Calculations on Co5Al intermetallic (#123) with EAM (force field) (remark: doubtful: it relaxed to a cell whose proportions differ from the given one's by over 8%) yield a bulk modulus B of 126 GPa.

Calculations on Nb8Ni3Ru (C2/m) with DFT-HSE06 yield a formation enthalpy of -0.08 eV per atom.

With DFT (LDA), we obtain for Pt3PdNi4 intermetallic (#99) (remark: without LO-TO splitting) a highest-frequency Γ mode without LO–TO splitting of 269 cm-1.

Calculations on iron nickel nitride (Fe3NiN4) (#215) with AM05 yield a reflectance at 589 nm of 68.24 %, a n at 589 nm of 2.713, an imaginary part of the refractive index at 589 nm of 4.514, a n at 193 nm of 1.183 and an imaginary part of the refractive index at 193 nm of 1.524.

With WC, we obtain for Fe2In intermetallic (#164) a calculated energy gap of 0.00 eV.

Calculations on ScNbMn2 (P4/mmm) with SevenNet-0 (machine-learned potential) yield a formation enthalpy of -0.08 eV per atom.

With PET-OMAD-S+D3(BJ) (machine-learned potential), we obtain for indium gallium nitride (InGa6N7) (#160) a lowest Γ-point phonon frequency excluding acoustic modes (imaginary reported as negative) of 52.84 cm-1.

Calculations on delafossite CuAlO2 (R-3m) (+1% uniaxial strain along [0001]) with DFT (LDA) yield an E_strain of 1.690 meV atom⁻¹ and an applied uniaxial stress (σ > 0 for tension) of 5.729 GPa.